formula; symmetry; method; remark; effective mass of electrons [m₀]
Au1 Br2 Cl1 Cs4; P2/m; mBEEF; doubtful; 0.71
S6 Te2 Zr1; C2/m; HSE06+D3(BJ); -; 0.55
CuGa2PSe2; I-4m2; hybrid DFT (HSE06); -; 0.12
Be1 S3 Te1 Zn3; P3m1; DFT-PBEsol; -; 0.18